DFT results

At the HISS level, ZnSiO3(0 1 0) surface (Pnc2, #30) (d_slab = 7.2 Å) shows an ionization potential (IP) of 8.41 eV.
At the r2SCAN level, HgZn2S3(1 0 0) surface (Imm2, #44) (d_slab = 7.8 Å) shows an ionization potential (IP) of 6.17 eV.
According to r2SCAN, Si2GeSn(1 0 0) surface (Ama2, #40) (6.0 Å film with H-terminated surfaces) has an ionization potential (IP) of 4.90 eV.
According to LDA, the (100) surface of Tl3ClBr2 (Immm) (11.5 Å film) has an ionization potential (IP) of 5.58 eV.
According to r2SCAN, Sc2InAlN4(1 1 0) surface (P4/mmm, #123) (d_slab = 8.9 Å) has an ionization potential (IP) of 3.97 eV.
According to LDA, the neutral point defect V(C) (site 1 of 3) in a sheet of CuB2C8N8 (calculated in a cell of 19 atoms) (remark: doubtful) has an ionization potential (IP) of 8.06 eV.
At the r2SCAN level, Fr2AgAuCl6(1 0 0) surface (I4/mmm, #139) (d_slab = 10.9 Å) shows an ionization potential (IP) of 6.42 eV.
At the PBEsol level, the (100) surface of Ca2GeP2 (Cmc21) (3.8 Å film) shows an ionization potential (IP) of 2.82 eV.
At the SG4 level, Cu2InGaSe2Te2(1 0 0) surface (C2, #5) (d_slab = 14.7 Å) shows an ionization potential (IP) of 4.61 eV.
According to r2SCAN, La2YCu3O6(1 1 0) surface (C2/m, #12) (d_slab = 10.8 Å) has an ionization potential (IP) of 3.93 eV.
At the LDA level, the (100) surface of CdHg2Zn2Se5 (Imm2) (8.3 Å film) shows an ionization potential (IP) of 5.47 eV.
According to PBEsol, the (001) surface of CsTiTe2 (C2/c) (5.9 Å film) has an ionization potential (IP) of 3.83 eV.
According to HSE06, BaGdO3(10-10) surface (R-3c, #167) (d_slab = 5.3 Å) has an ionization potential (IP) of 5.35 eV.
At the HSE06 level, BeZnS2(0 1 0) surface (Pmn21, #31) (d_slab = 14.5 Å) shows an ionization potential (IP) of 6.62 eV.
According to r2SCAN+SOC, Ag2SbS3(1 0 0) surface (Imm2, #44) (d_slab = 9.2 Å) has an ionization potential (IP) of 5.73 eV.
At the HSE06 level, Ga2Al3P5(1 0 0) surface (C2, #5) (d_slab = 12.9 Å) shows an ionization potential (IP) of 5.52 eV.